Computed values

According to HSE06, silicon-site hafnium next to oxygen-site sulfur (HfSi–SO) in quartz (silicon(IV) oxide) in No. 154 (charge -1, spin 1/2, about C1 symmetry, nucleus: Si with 4 O at 1.60 to 1.62 Å, 4.89 Å from the atom with the most spin) (remark: this charge is never the stable one) has a Voronoi spin population of the atom of 0.009 electrons, a PAW-sphere s spin population of the atom of 0.004 electrons, a p-orbital spin population in the atom's PAW sphere of 0.004 electrons and a d-orbital spin population in the atom's PAW sphere of 0.001 electrons.
At the PBEsol level, a freestanding 1.13 nm (111) film of platinum in No. 225 (slab of 5 atomic layers, ordered H adlayer (7.5 atoms/nm²) on the top surface) shows an optimized spacing between layers 1 and 2, counted from the top surface of 2.316 angstrom, an optimized spacing between layers 2 and 3, counted from the top surface of 2.254 angstrom and an optimized spacing between layers 3 and 4, counted from the top surface of 2.240 angstrom.
According to RPBE//r2SCAN+rVV10, the reaction Hf(OH)3* + Cl* → Hf vacancy + HfCl(OH)3(g) at a top Hf atom (originally bonded to 4 O and 3 Cl) on chlorinated (-111) facet of m-HfO2 carrying 9.2 Cl per square nanometre (1.31 nm² surface cell) (remark: not checked against measurements; a state may be metastable; includes the strain of a crowded layer; may include a rearrangement of the surface) has an energy required for desorption of the etch product of 0.36 eV.
According to PBEsol ΔSCF on r2SCAN+rVV10 geometries, a surface W atom (bonded to 10 W, and to Cl of the adsorbate; level with the adsorbate-free surface's top heavy atom; one of 3 alike) beside intact adsorbed SiCl4 on adsorbate-free W(110) (areal coverage of 0.88 per square nanometer) (remark: its lab check passed, but had no case like this; at best metastable, as a reacted form is lower) has a W 4f7/2 core-level binding energy (CLBE, Fermi-level reference, aligned to one measured peak) of 31.23 eV and a W 4f7/2 core-level shift with respect to the substrate line of -0.16 eV.